First-principles data

Compound & Space group & System & Theory & Remark & Result \\
\hline
CaY2O4 & Cmcm, No. 63 & - & r²SCAN+D3(BJ) & - & theoretical maximum gap around the Fermi energy 3.731 eV; theoretical occupied-unoccupied gap 3.731 eV \\
CrAs2 & Cmc21 & (100) surface, 9.1 Å film & DFT-PBEsol & doubtful & γ_surf 1.59 J/m² \\
Zn2SiGeP4 & I-4, No. 82 & - & MACE-MPA-0 (machine-learned potential) & - & average volume per atom 20.0 Å3/atom \\
zirconium disulfide & R-3m, No. 166 & sheet, 2-layer slab & HSE06+D3 & - & average electron effective mass 0.48 m_e \\
c-silicon & - & (3 1 1) surface, H-capped slab of thickness 13.1 Å & DFT-r2SCAN & - & ionization energy 4.99 eV \\
Cs2ScAgF6 & Fm-3m, No. 225 & (1 1 0) surface, 12.6 Å thick layer & DFT-PBEsol & - & theoretical minimum direct band gap 2.839 eV \\
Pt3Ni & I4/mmm, No. 139 & (1 0 0) surface, 7.7 Å thick layer & DFT-HSE06 & - & theoretical bandgap energy 0.00 eV \\
HfMoN2 & P312 & Bi substituting for Mo (site 3 of 3), 1 in 9 & DFT-PBEsol & - & electronic DOS in a window of about ±0.4 eV centered on the Fermi energy 0.337 states/eV per atom \\
TiBi4 & C2/c, No. 15 & point defect Sc_Ti, substituted fraction x = 1/6 & DFT-HSE06 & - & electronic DOS in a window of about ±0.4 eV centered on the Fermi energy 0.540 states/eV per atom \\
TiSiSb & P4/nmm, No. 129 & (1 0 0) surface, 5.4 Å thick layer & PBEsol+DMFT & - & maximum dynamically screened moment of a d shell in the paramagnetic state 0.293 μ_B; largest instantaneous d-electron local moment 1.687 μ_B; mass enhancement factor 1.186 \\
ordered Hf0.5Zr0.5Re2 & P63mc, No. 186 & - & DFT-r2SCAN & - & electronic DOS in a window of about ±0.4 eV centered on the Fermi energy 0.821 states/eV per atom; alloy formation enthalpy from the P63/mmc parent compounds HfRe2 and ZrRe2 0.423 meV atom⁻¹ \\
Ca2Mn3O8 & C2/m & - & DFT-HSE06 & not the ground state & mean interatomic distance between manganese and its 4 nearest neighbouring atoms 1.870 Å \\
CsHPtF6 & C2, No. 5 & point defect V_F× (site 3 of 3), 36-atom simulation cell & DFT-r2SCAN & - & avg. 1NN radial relaxation around the defect (+ outward, − inward) 0.333 Å; displacement d_max of the most displaced host atom 2.044 Å \\
Ti6CoS2 & P-62m, No. 189 & - & DFT-PBEsol & - & a-axis lattice constant 6.670 Å; lattice constant c 3.265 Å; D_calc 5.416 g/cc; mean nearest-neighbor separation 2.469 Å; shortest interatomic distance 2.354 Å \\
Rb2VF2Br4 & I4/mmm, No. 139 & (1 0 1) surface, 11.6 Å thick layer & LDA+U & doubtful: it includes the strain energy of another functional's geometry & γ_surf 0.10 J/m² \\
NpOI & P4/nmm, No. 129 & sheet, 3-layer slab & r²SCAN+D3(BJ) & - & largest local spin magnetic moment μ_spin 3.359 μ_B \\
lithium hexahydridoplatinate(IV) & Fm-3m, No. 225 & (1 1 1) surface, 11.4 Å thick layer & HISS & - & theoretical minimum direct band gap 5.066 eV \\
La3Ta2N6 & I4/mmm, No. 139 & (1 0 1) surface, 11.9 Å thick layer & optB88-vdW & - & work function 2.86 eV \\
ThMn12-type Be12Ti & - & point defect Sc_Ti, substituted fraction x = 1/4 & DFT-PBEsol & - & substitution energy 0.31 eV \\
Mg2Y6C & C2/m, No. 12 & (1 1 0) surface, 11.4 Å thick layer & DFT-PBEsol & - & electronic DOS in a window of about ±0.2 eV centered on the Fermi energy 1.643 states/eV per atom \\
LaMn2SiN & Cmcm, No. 63 & (1 0 0) surface, 3.8 Å thick layer & DFT-r2SCAN & not the ground state; doubtful & work function 3.07 eV \\
CaRh4As3 & P4/mmm, No. 123 & point defect P_As (8-fold site), substituted fraction x = 1/12 & DFT-r2SCAN & - & substitution energy -0.61 eV \\
Fe3Ga & - & (10-10) film, about 13 Å thick & DFT-HSE06 & doubtful & work function 4.49 eV \\
Nb5Se4 & I4/m, No. 87 & (1 1 0) surface, 20.9 Å thick layer & DFT-r2SCAN & - & γ_surf 0.62 J/m² \\
YAl3N4 & Pm-3m, No. 221 & - & DFT-HSE06 & - & directional harmonic mean hole mass ⟨1/mh*⟩⁻¹ 0.429 m_e \\
TaV2Si6 & C222, No. 21 & (0 0 1) surface, 19.2 Å thick layer & DFT-r2SCAN & - & γ_surf 2.29 J/m² \\
Ti3TaGe2Si6 & C222, No. 21 & point defect V_Ti× (next to 4 Ge and 6 Si), 48-atom cell, chemical potentials of the pure elements & DFT-r2SCAN & - & formation energy E_f 3.56 eV \\
L12 DyAl3 & - & (1 1 1) surface, 4.9 Å thick layer & DFT-r2SCAN & - & net magnetization 1.28 μB/atom \\
HfTi3N & Pmn21, No. 31 & point defect V_N×, 30-atom simulation cell & DFT-HSE06 & - & electronic DOS in a window of about ±0.4 eV centered on the Fermi energy 0.486 states/eV per atom \\
Cu2ZnGa2Se2S3 & Cm, No. 8 & - & DFT (LDA) & - & ΔHf -0.63 eV per atom \\
TaNbNi & Fddd, No. 70 & (1 0 0) surface, 6.3 Å thick layer & r²SCAN+SOC & - & theoretical bandgap energy 0.00 eV \\
Gd2ZnO4 & C2/m, No. 12 & point defect V_Zn×, 28-atom simulation cell & DFT-PBEsol & - & total magnetic moment per cell 54 μ_B; largest local spin magnetic moment μ_spin 6.830 μ_B \\